Computed values

Formula & Functional & Remark & Result \\
\hline
In(101)–Ta-terminated TaN(0001) (tungsten carbide type) interface & r2SCAN+rVV10 & - & ideal work of separation (W$_{sep}$) 3.03 J/m2; work of adhesion (capped at twice the metal surface energy) 1.03 J/m2; contact angle (CA) 0 degrees; interlayer distance at the interface 2.45 angstrom \\
R3m BaTiO3(11-20) on R-3m BaGeF6(01-12) & r2SCAN+rVV10 & - & separation work 1.05 J/m2; minimum distance across the interface d$_{min}$ 2.23 angstrom; interface dipole potential 0.06 eV \\
HfS$_2$/WSTe heterobilayer & HSE06 with r2SCAN's spin-orbit shift & unreliable, as it has next to no gap & theoretical energy gap of the bottom layer 1.649 eV; theoretical energy gap of the top layer 2.007 eV \\
P-6m2 TaN(10-11) on R3m MoS2(0001) & r2SCAN+rVV10 & - & minimum distance across the interface d$_{min}$ 2.39 angstrom; interface dipole potential -0.81 eV \\
1L MoSi$_2$N$_4$ supported on W(110) & r2SCAN+rVV10 with HSE06 band edges & this method failed a lab check: a barrier's change between two contacts, against spectra & barrier height Φ$_{Bn}$ 0.46 eV; barrier height Φ$_{Bp}$ 1.917 eV \\
crystalline Ta$_3$Ni on an a-ZrO$_2$ substrate & r²SCAN & a learned potential made the glass & separated-electrode WF 4.378 eV; work of separation W$_{sep}$ without relaxation 3.614 J/m2 \\
tetragonal YVO$_4$(100) on top of hexagonal CdSe(10$\bar{1}$0) & r2SCAN+rVV10 & - & separation work 0.32 J/m2; minimum distance across the interface d$_{min}$ 2.40 angstrom; interface dipole potential -0.63 eV \\
Pt(111)–ZrO$_2$(100) (polar orthorhombic hafnia type) interface & r2SCAN+rVV10 & this method failed a lab check: a work of adhesion's change between two substrates & ideal work of separation (W$_{sep}$) 1.41 J/m2; work of adhesion (capped at twice the metal surface energy) 1.41 J/m2; contact angle (CA) 109 degrees \\